formula	space group	system	functional	remark	result
surface reaction MoO(OH)Br<sub>2</sub>* + H* → MoOBr<sub>2</sub>* + H<sub>2</sub>O* on the Si-terminated Mo<sub>5</sub>Si<sub>3</sub>(110) surface	-	-	harmonic transition-state theory on r²SCAN+rVV10//rev-vdW-DF2	the same calculation in rev-vdW-DF2 missed its lab check on barriers; only an estimate, as no saddle converged	log10 of the forward rate constant in s⁻¹ at 200 °C, per site at unit coverages -6.0; log10 of the forward rate constant in s⁻¹ at 300 °C, per site at unit coverages -2.5; log10 of the forward rate constant in s⁻¹ at 400 °C, per site at unit coverages 0.0; log10 k<sub>b</sub> (s⁻¹ per site, unit coverages) at 300 °C 5.5
Ca adatom on a free-standing 1T-SnS<sub>2</sub> monolayer with a nearest-neighbour S divacancy across the layer, one vacancy in the top and one in the bottom face	-	-	r²SCAN+rVV10	not checked against measurements; may not be converged	penetration barrier through the sheet from the landing site 2.46 eV
4H-silicon carbide	P6<sub>3</sub>mc	substitutional chlorine on the carbon site next to substitutional phosphorus on the silicon site (Cl<sub>C</sub>–P<sub>Si</sub>), 4H polytype, charge +1, spin 1/2, on the hexagonal site of C and the hexagonal site of Si, about Cs symmetry, nucleus: Si with 4 C at 1.88 to 1.90 Å, 2.65 Å from the atom with the most spin, mean of 2 alike	r²SCAN on HSE06 geometries	-	N↑ − N↓ in the atom's Voronoi cell 0.051 electrons
rock salt AlN with Mg on 16.7% of the cation sites and Ge on 16.7% of the cation sites	-	stress-free, one quasi-random Al32Mg8Ge8N48 cell	HSE06 on r²SCAN+rVV10 geometries	not checked against measurements	valence-band maximum relative to that of the wurtzite phase, aligned at the anions -0.16 eV; ΔCBM vs. wurtzite, anion alignment 0.09 eV
amorphous Ga-Zn-O with Ga:Zn = 1:2	-	Ga atom (neighbours O at 1.82, 1.83, 1.85 and 1.85 Å; nearest metal Zn at 2.74 Å; 4.88 Å from the defect) at an O vacancy holding one H (charge 0; as H on metal; the missing O was bonded to 2 Ga and 1 Zn; nearest metals Zn at 1.6 Å, Ga at 1.9 Å, Ga at 2.1 Å, Zn at 3.1 Å and Zn at 3.5 Å)	LAK on r²SCAN geometries	a learned potential made the glass; this form is never the stable one in HSE06	integrated s spin density within the atom's PAW sphere 0.003 electrons; p-orbital spin population in the atom's PAW sphere 0.005 electrons; d spin density integrated over the atom's PAW sphere 0.002 electrons
hexagonal La<sub>2</sub>O<sub>3</sub>(0001) hydroxylated to 10.0 OH groups/nm²	-	surface O atom (bonded to H and 2 La, and to Ti of the adsorbate; 0.1 Å above the adsorbate-free surface's top heavy atom) beside the adsorbed product of the step O-Ti(NMe2)3* + H2O → O-Ti(NMe2)2(OH)* + HNMe2 (earlier: Ti(NMe2)4 binds at O-H and loses NMe2 as HNMe2), coverage 0.83 per nm²	r²SCAN on r²SCAN+rVV10 geometries	one of several forms of this termination; the surface is metastable, as it has a lower form; the product may have lower forms	ground-state Bader charge of O -1.31 e
B3-type ZnO:Y with cation-site occupancies of 8.33% Y and 4.17% compensating vacancies	-	stress-free, one quasi-random Zn42Y4O48 cell	PBEsol	not checked against measurements	lattice constant a 4.553 Å
gas-phase addition Mo((CH3)3CN)2Cl2 + Si2H6 → Mo(SiH3NC(CH3)3)((CH3)3CN)(SiH3)Cl2	-	-	transition-state theory with Eckart tunneling on PW6B95-D3(BJ)//ωB97X-D3(BJ)	not checked against measurements; may be far slower at low pressure	log10 of the high-pressure-limit rate constant (cm³ molecule⁻¹ s⁻¹) at 100 °C -29.1; log10 of the high-pressure-limit rate constant (cm³ molecule⁻¹ s⁻¹) at 200 °C -26.3; log10 of the high-pressure-limit rate constant (cm³ molecule⁻¹ s⁻¹) at 300 °C -24.4; log10 of the high-pressure-limit rate constant (cm³ molecule⁻¹ s⁻¹) at 400 °C -23.0
Ge(111), with one H on each top Ge atom	-	etch step (*Ge)GeH(OH)2 + HF(g) → *GeH + GeHF(OH)2(g) (HF breaking the last Ge-Ge back bond), 1.25 nm² cell	RPBE//r²SCAN+rVV10	not checked against measurements	reactant adsorption energy (negative if bound) -0.25 eV; ΣE(isolated products) − ΣE(isolated reactants) -0.39 eV; reaction energy from separated reactants to adsorbed products -0.10 eV; E<sub>des</sub> of the gaseous product -0.29 eV
α-cristobalite SiO2(101) with 4.9 F per nm², then modified (O replaced by 2 F: 0.6 per nm²)	-	recoil ejection of SiF2 from the surface, kick along the outward normal to the group SiF2 as a whole, which has 2 Si-O bonds to the surface and whose Si lies 1.00 Å below the highest atom, 1.63 nm² cell at 0 K, one trajectory after a recoil of 17.87 eV, the departing fragment being the kicked atoms with any ligands that hung on them, less any that have broken away	r²SCAN molecular dynamics	-	kinetic energy of the leaving fragment in the normal direction, t = 7.52 fs 14.96 eV; kinetic energy of the leaving fragment in the normal direction, t = 15.42 fs 10.38 eV; kinetic energy of the leaving fragment in the normal direction, t = 26.15 fs 5.42 eV; kinetic energy of the leaving fragment in the normal direction, t = 43.38 fs 1.27 eV; kinetic energy of the leaving fragment in the normal direction, t = 78.43 fs 0.51 eV
elementary step Mo(PF<sub>3</sub>)<sub>6</sub>* → Mo(PF<sub>3</sub>)<sub>5</sub>* + PF<sub>3</sub>* on Mo(110) at an O precoverage of 6.8 nm⁻²	-	1.75 nm² cell	harmonic transition-state theory on RPBE//rev-vdW-DF2	the reactant is unbound in this method, so this means little	log10 k<sub>fwd</sub> (s⁻¹) at 200 °C -2.5; log10 k<sub>fwd</sub> (s⁻¹) at 300 °C 0.1; log10 k<sub>fwd</sub> (s⁻¹) at 400 °C 2.0
Y-doped polar orthorhombic HfO<sub>2</sub> (Pca2₁) with Y on 12.5% of cation sites, compensating vacancies on 3.12% of O sites, and the dopants filling adjacent cation planes normal to b in turn	-	stress-free, Hf28Y4O62 cell, single domain, axis 1 the long one and 3 along the polarization as counted from fluorite	LDA	not checked against measurements	d33 -2.0 pm/V; d31 -0.1 pm/V; d32 -2.4 pm/V; d15 1.5 pm/V; d24 7.3 pm/V; piezoelectric strain coefficient d33,f of a laterally clamped film, along c -2.84 pm/V
aqueous cleavage of the Si-H bond of Si(OSiH3)(SiH3)2-H (a cluster model of silicon's native oxide) by acid hydrolysis with H3O⁺	-	3 further explicit waters, etchant at 1 mol/L, an alternative to the lowest path found, associative path	PBE0-D3(BJ)/SMD//B3LYP-D4	this method missed its lab check; a structure keeps a stray imaginary mode; probably too high, as the hydronium must stay beside the bond	overall free-energy barrier ΔG‡ (25 °C, largest climb from the reactants or any earlier minimum) 127.0 kJ/mol
O-site-doped In<sub>2</sub>O<sub>3</sub> (Ia-3) with [Cl]/([Cl] + [O]) = 1.04% (4.8×10²⁰ cm⁻³)	-	periodic array of neutral dopants, at the undoped r2SCAN lattice, no spin-orbit coupling	r2SCAN	the same calculation in HSE06 missed its lab check	E<sub>F</sub> − E<sub>V</sub> 2.495 eV; doping-induced increase in optical bandgap 0.857 eV; optical effective mass of the conduction electrons 0.330 m_e; unscreened plasma frequency 1.41 eV
amorphous In-Ga oxide (In:Ga = 1:2)	-	In atom (neighbours O at 2.08, 2.10, 2.14, 2.14 and 2.45 Å; nearest metal Ga at 2.99 Å; 2.11 Å from the defect) at an O vacancy (charge +2; the missing O was bonded to 2 In and 1 Ga; nearest metals In at 2.1 Å, Ga at 2.2 Å, In at 2.5 Å, In at 2.9 Å and In at 3.1 Å)	LAK on r²SCAN geometries	such values missed their lab check, which had only other elements; a learned potential made the glass; includes a lasting rearrangement of the glass	¹¹⁵In NMR quadrupolar coupling parameter C_Q 348 MHz; quadrupolar asymmetry 0.15
W_Ga with an additional H near the a-SiO<sub>2</sub>/a-InGaZnO<sub>4</sub> interface, model 2	-	6.8 Å into the amorphous InGaZnO4 from interface 1	r2SCAN	one site in one model; includes a wider rearrangement of the stack; an unsure charge correction; not checked against measurements	E<sub>b</sub>(H) referenced to H interstitial 5.0 Å inside a-InGaZnO<sub>4</sub>, bound > 0, E<sub>F</sub> = E<sub>V</sub> of a-InGaZnO<sub>4</sub> 0.11 eV; binding energy of H relative to interstitial H at 5.0 Å into the amorphous InGaZnO<sub>4</sub>, positive for bound, E<sub>F</sub> at the a-InGaZnO<sub>4</sub> midgap 0.11 eV; E<sub>b</sub> (positive if bound) vs. interstitial H 5.0 Å into amorphous InGaZnO<sub>4</sub>, E<sub>F</sub> at the conduction band minimum of amorphous InGaZnO<sub>4</sub> 0.11 eV
β-Si<sub>3</sub>N<sub>4</sub>(0001) slab terminated by 6.0 NH<sub>2</sub> and 6.0 NH per square nanometer of surface	-	N atom (in C4H12N2Si; bonded to 2 C and Si; N-C 1.45 Å, N-Si 1.71 Å) of the adsorbed product of the step N-SiH(NMe2)2* + H → N-SiH(NMe2)(NMeCH2)* + H2 (earlier: SiH(NMe2)3 binds at N-H and loses NMe2 as HNMe2), coverage 0.67 per nm²	PBEsol ΔSCF on r²SCAN+rVV10 geometries	not checked against measurements; the product may have lower forms	ΔE<sub>B</sub>(N 1s) relative to gas-phase 3DMAS (N bound to 2 C and Si) -1.09 eV
gaseous Cr(CO)5(PH3)⁺	-	cation of: pentacarbonyl(phosphine)chromium	ωB97M-V//ωB97X-D3(BJ)	-	spin multiplicity of the lowest electronic state 2
zirconium mononitride	Fm-3m	in compression along [110], other stresses relaxed	r2SCAN	past the first instability in r2SCAN	lateral strain normal to both the load axis and [001] at 22% axial compression 13.9 %; lateral strain normal to both the load axis and [001] at 24% axial compression 15.2 %; lateral strain normal to both the load axis and [001] at 26% axial compression 16.8 %; lateral strain normal to both the load axis and [001] at 28% axial compression 18.6 %; lateral strain normal to both the load axis and [001] at 28.5% axial compression 19.5 %; lateral strain normal to both the load axis and [001] at 29% axial compression 19.9 %
freestanding 2H-MoS<sub>2</sub> (monolayer, 2% biaxial tensile strain) with one adsorbed Ni atom	-	-	HSE06	such values missed their lab check	(0/+) thermodynamic transition level above the valence band edge 0.82 eV; (0/+) thermodynamic transition level below the conduction band edge 0.93 eV; (+1/0) charge transition level relative to the vacuum level -5.46 eV
CHN(CH)CH<sub>2</sub>CHN* → CHN(CH)CHCHN* + H* on Co/Si-terminated CoSi<sub>2</sub>(110)	-	-	RPBE//rev-vdW-DF2	not checked against measurements	energy of reaction with all species adsorbed separately 0.02 eV
gaseous Al(OH)(Me-amd)2	-	name: bis(N,N'-dimethylacetamidinato)(hydroxo)aluminium	binary-encounter-Bethe (BEB) theory on G0W0 levels//ωB97X-D3(BJ)	not checked against measurements	electron kinetic energy at the ionisation cross-section peak (E<sub>peak</sub>) 74 eV
hydrolytic cleavage of the silicon–germanium bond of the SiGe model compound SiH(OH)<sub>2</sub>-GeH<sub>3</sub> facilitated by aqueous H<sub>3</sub>PO<sub>4</sub>	-	3 further explicit waters, etchant at 1 mol/L, associative path	PBE0-D3(BJ)/SMD//B3LYP-D4	this method missed its lab check; in ωB97M-V/SMD it lies below a neighboring minimum, so is no barrier from that side	relative Gibbs energy of TS1 (Si-O bond forming and H transfer, 25 °C, separated reactants taken as zero) 70.3 kJ/mol; ΔG(TS3, H transfer) vs. separated reactants at 25 °C 51.1 kJ/mol
Ga–N bond cleavage in Ga(OH)<sub>2</sub>(H<sub>2</sub>O)-NHGa(OH)<sub>2</sub>(H<sub>2</sub>O) (a cluster model of GaN) by H<sub>2</sub>PO<sub>4</sub>⁻ in aqueous solution	-	3 further explicit waters, etchant at 1 mol/L, a path on which the metal first binds the new group	ωB97M-V/SMD//B3LYP-D4	this method missed its lab check; includes the metal's uptake of water; the metal may hold too few waters; forms with a further bridge, which can be much lower, were left out	electronic energy change from the separated reactants to the first transition state (forming the Ga-O bond) -85.8 kJ/mol
δ-ZnCl2(100)	-	reaction ZnI2* → Zn vacancy + ZnI2(g) at a top Zn atom (originally bonded to 4 Cl), 1.82 nm² cell	ωB97M-V//r²SCAN+rVV10	not checked against measurements	energy change on desorption of the etch product 2.44 eV
hafnium orthosilicate	I4<sub>1</sub>/amd	substitutional fluorine on the oxygen site next to substitutional yttrium on the hafnium site (F<sub>O</sub>–Y<sub>Hf</sub>), charge -1, spin 1/2, about Cs symmetry, nucleus: Si with 3 O at 1.63 to 1.64 Å and 1 F at 1.95 Å, with the most spin	DD-PBE0 on HSE06 geometries	this charge is never the stable one	N↑ − N↓ in the atom's Voronoi cell 0.418 electrons
gaseous Li(Me-amd)	-	name: (N,N'-dimethylacetamidinato)lithium	G0W0@ωB97X-D3(BJ)//ωB97X-D3(BJ)	not checked against measurements	electron binding energy of occupied level 2, numbered downward from the highest with degenerate levels taken together 9.0 eV; electron binding energy of occupied level 3, numbered downward from the highest with degenerate levels taken together 9.9 eV; electron binding energy of occupied level 4, numbered downward from the highest with degenerate levels taken together 10.7 eV; electron binding energy of occupied level 5, numbered downward from the highest with degenerate levels taken together 12.8 eV; electron binding energy of occupied level 6, numbered downward from the highest with degenerate levels taken together 13.2 eV; electron binding energy of occupied level 7, numbered downward from the highest with degenerate levels taken together 13.7 eV
heterobilayer of parallel GaSe-type AlS stacked on PtS<sub>2</sub> in the AbC BccB configuration	-	sites lettered from the bottom, anions in capitals, strained to a common lattice	HSE06-D3(BJ) on r²SCAN+rVV10 geometries	not checked against measurements; sensitive to the layer spacing, which this method didn't relax	energy relative to AbC AbbA stacking 9.29 meV per unit cell
clean C54 TiSi<sub>2</sub>(001) surface	-	Zr atom (bonded to 3 N and 5 C, and to Si of the surface) of intact adsorbed ZrCp(NMe2)3, coverage 0.64 per nm²	PBEsol ΔSCF on r²SCAN+rVV10 geometries	its lab check passed, but had no case like this; the thin slab distorts; the surface is metastable, as it has a lower form; its calibration, in a metal, may not carry over; at best metastable, as a reacted form is lower; less sure for a transition metal in a compound	Zr 3d5/2 binding energy (referenced to the Fermi level, calibrated to one measured line) 180.83 eV
N-vacancy–2H complex near the interface of a Si<sub>3</sub>N<sub>4</sub> overlayer on the polar GaN faces	-	1.5 Å into the amorphous Si3N4 from interface 1, the Ga face, (0001), of GaN against Si3N4	HSE06	one site in one model; the passivant doesn't stay bonded at the defect; the defect moves or rebonds away from this site; this method missed its lab check	a<sub>iso</sub> (69Ga, atom with the most spin, q = +2) 1257.8 MHz
a-InGaZnO (In:Ga:Zn = 4:1:1)	-	O atom (bonded to 3 In; 3.83 Å from the defect) at an O vacancy (charge +2; the missing O was bonded to 3 In; nearest metals In at 2.3 Å, In at 2.4 Å, In at 2.8 Å, In at 3.6 Å and In at 3.6 Å)	HSE06 on r²SCAN geometries	such values missed their lab check; a learned potential made the glass; includes a lasting rearrangement of the glass	C_Q (e²qQ/h) of ¹⁷O 6.14 MHz
ferroelectric orthorhombic (Pca2_1) HfO<sub>2</sub> with 3.12% uncompensated oxygen vacancies (per O site)	-	(111) film at 0% biaxial strain, Hf32O62 cell, lowest unconstrained path found for polarization reversal in 32 formula units	r²SCAN+rVV10	-	cell volume per cation at the saddle point 33.27 Å³; calculated electronic band gap (at the transition state) 1.6 eV